When Cs2MnF2Cl4 (100) [I4/mmm] (3.4 Å slab) is calculated with DFT-HSE06, the surface energy is 0.13 J/m2. We ran DFT-HSE06 on BaAg2Bi2 (100) [P4/nmm] (9.9 Å slab) and found that its work function is 3.92 eV. We ran DFT-PBEsol on Sr3Ca4Zn (110) [P4/mmm] (5.5 Å slab) and found that its surface energy is 0.46 J/m2. When LaCu2F6 (110) [C2/m] (3.7 Å slab) is calculated with r²SCAN+D4, the net moment is 0.11 μB/atom.